Simulation summary

Within SevenNet-0 (machine-learned potential), CoAgNi<sub>4</sub>Ga<sub>2</sub> [I4/mmm, #139] is found to have a B<sub>0</sub> of 177 GPa.
HfPt<sub>7</sub> [Fm-3m, #225] was studied in HSE06, where its B<sub>0</sub> equals 257 GPa.
In<sub>2</sub>GaP<sub>2</sub>Sb [P3m1, #156] was studied in r²SCAN, where its B<sub>0</sub> equals 59 GPa.
Li<sub>2</sub>AgPS<sub>4</sub> [I-42m, #121] was studied in MACE-MPA-0 (machine-learned potential), where its B<sub>0</sub> equals 32 GPa.